Calculated properties

Mg4Sn2SiGeO12 (space group R3) by GGA-PBE (remark: doubtful) → harmonic average of the effective mass of holes over crystal directions 2.468 mₑ
Hf8O13 (space group R-3), biaxially strained by -1.6% in the (10-10) plane by GGA-PBE (remark: doubtful) → harmonic average of the effective mass of holes over crystal directions 0.599 mₑ, ΔE vs. the undeformed cell 5.306 meV atom⁻¹
Ga2Al2BP5 (space group R3m), -1.5% uniaxial strain along [11-20] by r²SCAN → harmonic average of the effective mass of holes over crystal directions 0.295 mₑ
RbNaSeO4 (space group P-3m1) by AM05 (remark: doubtful) → harmonic average of the effective mass of holes over crystal directions 4.553 mₑ
ZrSn2S4Se2 (space group P3m1) by PBE+D3(BJ) → harmonic average of the effective mass of holes over crystal directions 0.362 mₑ
NaLaW2O8 (space group I-4), uniaxially strained by +3% along [001], zero transverse strain by GGA-PBE → harmonic average of the effective mass of holes over crystal directions 2.660 mₑ, ΔE vs. the undeformed cell 2.766 meV atom⁻¹, axial stress under uniaxial loading (tensile positive) 2.642 GPa
4H-SiC (space group P6_3mc), under uniaxial strain of +2% in the [0001] direction by GGA-PBE → harmonic average of the effective mass of holes over crystal directions 0.683 mₑ, ΔE vs. the undeformed cell 6.648 meV atom⁻¹, axial stress under uniaxial loading (tensile positive) 10.03 GPa; vs measured: unstrained SiC (4H, P63mc): hole mass 1 m_e (300 K)
LiAlTi2O6 (space group Pmm2), 9 GPa by r²SCAN (remark: doubtful) → harmonic average of the effective mass of holes over crystal directions 1.413 mₑ
BaSrTi2O6 (space group P4/mmm) by vdW-DF (remark: doubtful) → harmonic average of the effective mass of holes over crystal directions 1.184 mₑ
h-BN (space group P63/mmc) by LDA (remark: doubtful) → harmonic average of the effective mass of holes over crystal directions 0.918 mₑ
CrMoO6 (space group P21/m) by rev-vdW-DF2 → harmonic average of the effective mass of holes over crystal directions 1.957 mₑ
HfZrSi2O8 (space group Amm2), 1.5 GPa by GLLB-SC → harmonic average of the effective mass of holes over crystal directions 1.595 mₑ
HfZrO4 (space group I41/a), +0.8% uniaxial strain along [001] by GGA-PBE (remark: doubtful) → harmonic average of the effective mass of holes over crystal directions 1.302 mₑ
SrAl2TiO6 (space group R32), at 3 GPa by GGA-PBEsol → harmonic average of the effective mass of holes over crystal directions 1.327 mₑ
SnSi4Ge5 (space group I-4), +0.8% uniaxial strain along [001] by GFN1-xTB (tight binding) → harmonic average of the effective mass of holes over crystal directions 0.166 mₑ, ΔE vs. the undeformed cell 0.346 meV atom⁻¹, axial stress under uniaxial loading (tensile positive) 0.580 GPa
Cu2InAlO4 (space group C2/m), biaxially strained by +0.5% in the (001) plane by AM05 (remark: doubtful) → harmonic average of the effective mass of holes over crystal directions 2.946 mₑ
SnGeO4 (space group Pmn2_1), under uniaxial strain of -2% in the [100] direction by GGA-PBEsol → harmonic average of the effective mass of holes over crystal directions 1.421 mₑ, ΔE vs. the undeformed cell 4.626 meV atom⁻¹, axial stress under uniaxial loading (tensile positive) -6.739 GPa
Y2TaNbO8 (space group C2), under biaxial strain of +2.4% in the (010) plane, other dimensions fixed by GGA-PBE (remark: doubtful) → harmonic average of the effective mass of holes over crystal directions 1.778 mₑ
LiNbO3 (space group C2/m), biaxially strained by -1.5% in the (010) plane by LDA → harmonic average of the effective mass of holes over crystal directions 1.469 mₑ
Zr3TiO8 (space group Amm2), uniaxially strained by -1.5% along [100], zero transverse strain by GGA-PBE (remark: doubtful) → harmonic average of the effective mass of holes over crystal directions 1.708 mₑ
Cd3ZnTe2Se2 (space group Cmm2), +1.5% uniaxial strain along [010], other dimensions held by revPBE+D3 → harmonic average of the effective mass of holes over crystal directions 0.187 mₑ
Sc4InN5 (space group Immm) by GGA-PBE → harmonic average of the effective mass of holes over crystal directions 0.458 mₑ
YAgSe2 (space group P2_12_12_1) by r²SCAN → harmonic average of the effective mass of holes over crystal directions 0.562 mₑ
Sn7GeO8 (space group Cm) by rev-vdW-DF2 → harmonic average of the effective mass of holes over crystal directions 1.040 mₑ
Sr2AlNbO6 (space group P4/mmm), biaxially strained by -2% in the (100) plane by GGA-PBEsol (remark: doubtful) → harmonic average of the effective mass of holes over crystal directions 1.227 mₑ
Mg3CdGe2Si2N8 (space group P1), same cell size and shape as Mg3ZnGe2Si2N8 by GGA-PBEsol → harmonic average of the effective mass of holes over crystal directions 1.138 mₑ
spinel ZnRh2O4 by GGA-PBEsol → harmonic average of the effective mass of holes over crystal directions 2.340 mₑ
HgAl2S4 (space group I-4), 2 GPa by optB88-vdW (remark: doubtful) → harmonic average of the effective mass of holes over crystal directions 0.508 mₑ
ZnZrSb2 (space group R3m), on the lattice of ZnTiSb2 by GGA-PBE (remark: doubtful: the gap is so narrow that the bands may be inverted) → harmonic average of the effective mass of holes over crystal directions 0.473 mₑ
zinc blende AlP (space group F-43m) by PBE+SOC → harmonic average of the effective mass of holes over crystal directions 0.348 mₑ
HfTiO4 (space group Pmn21), at 2 GPa by GGA-PBE → harmonic average of the effective mass of holes over crystal directions 2.072 mₑ
GeSi2N4 (space group Pm), 10 GPa by GFN1-xTB (tight binding) → harmonic average of the effective mass of holes over crystal directions 2.278 mₑ